Simulation summary

According to DFT-r2SCAN, orthorhombic Mg1 Pt1 Sr1 (Pnma, orthorhombic) has an interband contribution to ε2 at 0.5 eV of 39, an interband contribution to ε2 at 0.75 eV of 33, an interband contribution to ε2 at 1 eV of 24, an interband contribution to ε2 at 1.25 eV of 28, an interband contribution to ε2 at 1.5 eV of 26 and an interband contribution to ε2 at 2 eV of 15.